{"compound": "Cu2Co", "space_group": "I4/mmm", "method": "PBEsol", "atomic volume [Å³/atom]": 11.0}
{"compound": "Cs3H2F", "space_group": "I4/mmm", "method": "r2SCAN", "atomic volume [Å³/atom]": 30.1}
{"compound": "Al3NiTi2", "space_group": "P63/mmc", "method": "EAM (force field)", "remark": "doubtful: it relaxed to a cell whose proportions differ from the given one's by over 8%", "atomic volume [Å³/atom]": 16.0}
{"compound": "Sr3AsSb", "space_group": "Pmmn", "method": "PBEsol+D3", "atomic volume [Å³/atom]": 33.7}
{"compound": "SrBaSi", "space_group": "F-43m", "method": "MACE-MPA-0+D3(BJ) (machine-learned potential)", "atomic volume [Å³/atom]": 36.7}
{"compound": "Ni7LiCu4", "space_group": "Pmm2", "method": "r2SCAN", "atomic volume [Å³/atom]": 10.8}
{"compound": "BaLa3", "space_group": "P4/mmm", "method": "r2SCAN+SOC", "atomic volume [Å³/atom]": 41.8}
{"compound": "Al2Au2MgBa", "space_group": "P-3m1", "method": "PET-MAD-S 1.6 (machine-learned potential)", "atomic volume [Å³/atom]": 23.0}
{"compound": "Cd8S2O3SeTe2", "space_group": "Pmm2", "method": "SevenNet-0 (machine-learned potential)", "remark": "doubtful: it relaxed to a cell whose proportions differ from the given one's by over 8%", "atomic volume [Å³/atom]": 25.0}
{"compound": "Cu2Ni", "space_group": "P-3m1", "method": "PET-OMat-S (machine-learned potential)", "atomic volume [Å³/atom]": 11.3}
{"compound": "Mo2Mn2CrFe", "space_group": "C2/m", "method": "r2SCAN", "atomic volume [Å³/atom]": 12.2}
{"compound": "In4AlGaP4Sb2", "space_group": "Cm", "method": "r2SCAN", "atomic volume [Å³/atom]": 26.6}